## h-boron nitride, O_N–H_i, at the measured lattice, charge +1, spin 1/2, about Cs symmetry, nucleus: B with 3 N at 1.43 to 1.45 Å, 2.97 Å from the atom with the most spin, mean of 2 alike
DD-PBE0 on HSE06 geometries results
isotropic ¹¹B hyperfine coupling constant: -3.94 MHz
b(¹¹B) (A∥ = a + 2b): -0.88 MHz
¹¹B quadrupolar coupling constant CQ: 3.69 MHz
local spin population from Voronoi analysis: 0.008 electrons